wurtzite AlN with Zn on 4.17% of the cation sites and Ti on 4.17% of the cation sites, stress-free, one quasi-random Al44Zn2Ti2N48 cell, single domain by DFT-HSE06 (remark: not checked against measurements) => second-order elastic constant C11 390 GPa, second-order elastic constant C12 142 GPa, second-order elastic constant C13 114 GPa, second-order elastic constant C33 358 GPa, second-order elastic constant C44 117 GPa
polar orthorhombic (Pca21) HfO2 with Mg on 6.25% of the cation sites and compensating vacancies on 3.12% of the O sites, single-domain (111) epitaxial film at 0% in-plane biaxial strain, single Hf30Mg2O62 SQS, 1 ∥ long axis, 3 ∥ polarization defined relative to the fluorite phase by r²SCAN+rVV10 (remark: not checked against measurements) => second-order elastic constant C11 373 GPa, second-order elastic constant C22 393 GPa, second-order elastic constant C33 402 GPa, second-order elastic constant C23 132 GPa, second-order elastic constant C13 114 GPa, second-order elastic constant C12 145 GPa
wurtzite-type Zn0.67Mg0.33O substituted with sodium on 4.17% of the cation sites and compensating oxygen vacancies on 2.08% of the oxygen sites, zero external stress, random alloy modelled by one Zn30Mg16Na2O47 SQS, no domain walls by r²SCAN+rVV10 (remark: not checked against measurements) => second-order elastic constant C11 189 GPa, second-order elastic constant C12 113 GPa, second-order elastic constant C13 99 GPa, second-order elastic constant C33 168 GPa, second-order elastic constant C44 40 GPa
polar orthorhombic (Pca21) Hf0.5Zr0.5O2 with Mg on 3.12% of the cation sites and compensating vacancies on 1.56% of the O sites, single-domain (111) epitaxial film at +1% in-plane biaxial strain, single Zr16Hf15MgO63 SQS, 1 ∥ long axis, 3 ∥ polarization defined relative to the fluorite phase by DFT (LDA) (remark: not checked against measurements) => second-order elastic constant C11 362 GPa, second-order elastic constant C22 387 GPa, second-order elastic constant C33 384 GPa, second-order elastic constant C23 129 GPa, second-order elastic constant C13 115 GPa, second-order elastic constant C12 143 GPa
polar Pca2₁ HfO2 with cation-site Sc and anion-site F fractions of 3.12% and 1.56% respectively, fully relaxed (zero stress), one Hf31ScO63F SQS realization, single ferroelectric domain, Voigt axes 1 ∥ long lattice vector and 3 ∥ P counted from fluorite by r²SCAN+rVV10 (remark: not checked against measurements) => second-order elastic constant C11 409 GPa, second-order elastic constant C22 414 GPa, second-order elastic constant C33 406 GPa, second-order elastic constant C23 134 GPa, second-order elastic constant C13 119 GPa, second-order elastic constant C12 157 GPa
polar o-HfO2 with 12.5% of the cations replaced by Ce, single-domain (001) epitaxial film at 0% in-plane biaxial strain, single Hf28Ce4O64 SQS, 1 ∥ long axis, 3 ∥ polarization defined relative to the fluorite phase by DFT (LDA) (remark: not checked against measurements) => second-order elastic constant C11 395 GPa, second-order elastic constant C22 401 GPa, second-order elastic constant C33 392 GPa, second-order elastic constant C23 147 GPa, second-order elastic constant C13 140 GPa, second-order elastic constant C12 166 GPa
Mg/Ge co-substituted wurtzite GaN with cation-site fractions of 16.7% Mg and 16.7% Ge, zero external stress, random alloy modelled by one Ga32Mg8Ge8N48 SQS, no domain walls by DFT (LDA) (remark: not checked against measurements) => second-order elastic constant C11 329 GPa, second-order elastic constant C12 128 GPa, second-order elastic constant C13 97 GPa, second-order elastic constant C33 352 GPa, second-order elastic constant C44 88 GPa
aluminum- and gadolinium-doped Pca2_1 HfO2 with the two dopants on 3.12% and 3.12% of the cation sites respectively and 1.56% of the O sites vacant for charge compensation, fully relaxed (zero stress), one Hf30AlGdO63 SQS realization, single ferroelectric domain, Voigt axes 1 ∥ long lattice vector and 3 ∥ P counted from fluorite by DFT-HSE06 (remark: not checked against measurements) => second-order elastic constant C11 322 GPa, second-order elastic constant C22 401 GPa, second-order elastic constant C33 398 GPa, second-order elastic constant C23 129 GPa, second-order elastic constant C13 90 GPa, second-order elastic constant C12 127 GPa
Ca/Ge co-substituted wurtzite AlN with cation-site fractions of 16.7% Ca and 16.7% Ge, zero external stress, random alloy modelled by one Al32Ca8Ge8N48 SQS, no domain walls by DFT-PBEsol (remark: not checked against measurements) => second-order elastic constant C11 284 GPa, second-order elastic constant C12 121 GPa, second-order elastic constant C13 99 GPa, second-order elastic constant C33 272 GPa, second-order elastic constant C44 81 GPa
polar orthorhombic (Pca21) ZrO2 with Tb on 6.25% of the cation sites and compensating vacancies on 1.56% of the O sites, fully relaxed (zero stress), one Zr30Tb2O63 SQS realization, single ferroelectric domain, Voigt axes 1 ∥ long lattice vector and 3 ∥ P counted from fluorite by DFT (LDA) (remark: not checked against measurements) => second-order elastic constant C11 369 GPa, second-order elastic constant C22 388 GPa, second-order elastic constant C33 386 GPa, second-order elastic constant C23 141 GPa, second-order elastic constant C13 134 GPa, second-order elastic constant C12 165 GPa
wurtzite Al0.67Sc0.33N with Ca on 8.33% of the cation sites and O on 8.33% of the anion sites, zero external stress, random alloy modelled by one Al28Sc16Ca4N44O4 SQS, no domain walls by r²SCAN+rVV10 (remark: not checked against measurements) => second-order elastic constant C11 268 GPa, second-order elastic constant C12 146 GPa, second-order elastic constant C13 129 GPa, second-order elastic constant C33 198 GPa, second-order elastic constant C44 90 GPa
Zn/Zr co-substituted wurtzite Al0.75Sc0.25N with cation-site fractions of 4.17% Zn and 4.17% Zr, zero external stress, random alloy modelled by one Al32Sc12Zr2Zn2N48 SQS, no domain walls by r²SCAN+rVV10 (remark: not checked against measurements) => second-order elastic constant C11 314 GPa, second-order elastic constant C12 148 GPa, second-order elastic constant C13 132 GPa, second-order elastic constant C33 230 GPa, second-order elastic constant C44 98 GPa
polar orthorhombic (Pca21) Hf0.5Zr0.5O2 with La on 3.12% of the cation sites, Gd on 3.12% of the cation sites and compensating vacancies on 1.56% of the O sites, stress-free, one quasi-random Hf15Zr15LaGdO63 cell, single domain, axis 1 the long one and 3 along the polarization as counted from fluorite by DFT (LDA) (remark: not checked against measurements) => second-order elastic constant C11 391 GPa, second-order elastic constant C22 373 GPa, second-order elastic constant C33 365 GPa, second-order elastic constant C23 125 GPa, second-order elastic constant C13 128 GPa, second-order elastic constant C12 159 GPa
polar orthorhombic (Pca21) HfO2 with La on 6.25% of the cation sites and Nb on 6.25% of the cation sites, single-domain (001) epitaxial film at -2% in-plane biaxial strain, single Hf28La2Nb2O64 SQS, 1 ∥ long axis, 3 ∥ polarization defined relative to the fluorite phase by DFT (LDA) (remark: not checked against measurements) => second-order elastic constant C11 453 GPa, second-order elastic constant C22 414 GPa, second-order elastic constant C33 417 GPa, second-order elastic constant C23 164 GPa, second-order elastic constant C13 159 GPa, second-order elastic constant C12 208 GPa
wurtzite AlN with Zn on 16.7% of the cation sites and Zr on 16.7% of the cation sites, (0001) film at 0% biaxial strain, one quasi-random Al32Zn8Zr8N48 cell, single domain by r²SCAN+rVV10 (remark: not checked against measurements) => second-order elastic constant C11 314 GPa, second-order elastic constant C12 144 GPa, second-order elastic constant C13 124 GPa, second-order elastic constant C33 266 GPa, second-order elastic constant C44 93 GPa
Ga-doped wurtzite Al0.75Sc0.25N with Ga on 33.3% of cation sites, zero external stress, random alloy modelled by one Al20Ga16Sc12N48 SQS, no domain walls by DFT-HSE06 (remark: not checked against measurements) => second-order elastic constant C11 321 GPa, second-order elastic constant C12 143 GPa, second-order elastic constant C13 124 GPa, second-order elastic constant C33 266 GPa, second-order elastic constant C44 96 GPa